InGaAsSb (11-20) surface [R3m], film thickness 8.5 Å | RPBE | ionization energy 4.5 eV
In5NP3As [Imm2], (010) surface, 6.1 Å film | r²SCAN+D3(BJ) | E_vac − E_CBM 4.6 eV
GeSi2 [Cm], neutral Ge vacancy (site 4 of 4), 36-atom cell, Ge-rich | DFT (PBE) | formation enthalpy 3.2 eV
TiNbAl6 [C2/m] | DFT (PBEsol) (remark: doubtful: it includes the strain energy of another functional's geometry) | formation energy from the elements -0.4 eV atom⁻¹
YTaMo4 [F-43m] | MACE-MPA-0 (machine-learned potential) | Voigt–Reuss–Hill shear modulus 50.89 GPa | Hill-averaged Young's modulus 138.9 GPa | elastic stiffness constant C11 228.5 GPa | elastic stiffness constant C12 141.7 GPa | elastic stiffness constant C44 56.59 GPa | highest phonon frequency at q = 0 for the cell used in the calculation 197.2 cm-1
NiAs-type PtSb [P63/mmc], Ga substituting for Pt, 1 in 16 | PET-OMAD-S (machine-learned potential) | substitution energy E_sub 0.8 eV
Be3CdS2Te2 (11-20) surface [R3m], film thickness 5.9 Å | DFT (PBE) | E_vac − E_CBM 4.0 eV
WAl5 (10-10) surface [P6322], film thickness 4.3 Å | DFT (PBE) | avg. NN distance rNN 2.636 Å | height difference between the highest and lowest nuclei in the film 3.088 Å | minimum distance between any two atoms 2.603 Å
Ti2CN [R-3m], V_N[0] center, supercell size: 28 atoms, reference: pure elements | PET-OMAD-S (machine-learned potential) | formation enthalpy 3.2 eV
Ti2CoAl3 [P4mm] | DFT (PBEsol) | volume per atom 14 A^3/atom
BaTi2As2O [P4/mmm], Cl_O center, 1 out of 4 | DFT (PBEsol) | D(E) averaged from about 0.4 eV below to about 0.4 eV above EF 0.647 states/eV per atom
CrB [Cmcm], (001) surface, 8.7 Å film | WC (remark: doubtful) | WF 4.5 eV; vs observed: CrB (Cmcm): work function = 3 eV (thermionic emission)
Sc2TiSiO7 [Cm], O_i[0] center, supercell size: 33 atoms, reference: pure elements | DFT (PBEsol) (remark: doubtful: it includes the strain energy of another functional's geometry) | formation enthalpy 0.7 eV
Cs2PdI6 (100) surface [I4/mmm], film thickness 13.8 Å | HSE06@PBE | E_vac − E_CBM 5.1 eV
ScTaC2 [R-3m], Zr_Ta center, 1 out of 7 | DFT (PBEsol) | substitution energy E_sub 0.4 eV
Sc3AlN4 [R-3m] | hybrid DFT (HSE06) | calculated widest band gap in the vicinity of the Fermi level 1.231 eV | calculated energy gap between occupied and unoccupied states 1.231 eV
t-ZrO2 (100) surface, film thickness 3.6 Å | PBE0@PBE | calculated energy band gap 6.1 eV; vs observed: bulk ZrO2 (tetragonal, P42/nmc): band gap = 5.8 eV
CdZnO2 [P3m1], P substituting for O (next to 4 Zn), 1 in 16 | PBEsol+D3 (remark: doubtful: it includes the strain energy of another functional's geometry) | substitution energy E_sub 4.5 eV
HfFeSe (110) surface [F-43m], film thickness 6.1 Å | DFT (PBEsol) (remark: doubtful) | surface energy per unit area 1.6 J m⁻²
Ga5AlN6 [R3], C substituting for N (site 2 of 4), 1 in 24 | DFT (PBEsol) | substitution energy E_sub 3.9 eV
cubic Y2O3, Ti_Y center (site 2 of 2), 1 out of 16 | DFT (LDA) | net spin magnetic moment per cell 1 μ_B | largest atomic spin magnetic moment 0.802 μ_B
InGaS3 [R3c] | PET-MAD-S 1.6 (machine-learned potential) | bulk modulus B0 75 GPa
GaAlS3 (001) surface [C2/m], film thickness 20.6 Å | HSE06@PBE | E_vac − E_CBM 4.9 eV
CoNi2Si3Ge3 [Imm2] | WC (remark: doubtful: it includes the strain energy of another functional's geometry) | formation energy referenced to the Immm phases of CoNi2Si6 and CoNi2Ge6 43.69 meV atom⁻¹
ZnO, Cu_i[0] center, 36-atom host supercell | DFT (PBEsol) | largest displacement of a host atom 1.093 Å
CoNiSi2 [Pmc21] | MACE-MPA-0 (machine-learned potential) | volume per atom 12 A^3/atom
anti-CdCl2-type Cs2O [R-3m], (11-20) surface, 6.2 Å film | DFT (r2SCAN) | E_vac − E_CBM 1.2 eV; vs observed: Cs2O (R-3m): electron affinity = 0.6 eV (approximate)
Fe2CoNi2 [I4mm] | MEAM (force field) | Voigt–Reuss–Hill shear modulus 70.46 GPa | Hill-averaged Young's modulus 188.0 GPa | elastic stiffness constant C11 333.4 GPa | elastic stiffness constant C12 86.22 GPa | elastic stiffness constant C13 142.9 GPa | elastic stiffness constant C33 286.2 GPa
PdNiSi2 [Pmc21] | DFT (PBE) | D(E) averaged from about 0.2 eV below to about 0.2 eV above EF 0.275 states/eV per atom
P-AuBr | revTPSS | electron effective mass 0.74 m₀
rock-salt TaC [Fm-3m], (001) surface, 8.9 Å film | DFT (PBEsol) (remark: doubtful: it includes the strain energy of another functional's geometry) | surface energy per unit area 1.8 J m⁻²; vs observed: TaC (phase not stated): mean surface energy = 1.29 J/m² (1373 K)
PdCo2Si6 (10-10) surface [P-3m1], film thickness 9.8 Å | DFT (r2SCAN) (remark: doubtful) | D(E) averaged from about 0.2 eV below to about 0.2 eV above EF 0.394 states/eV per atom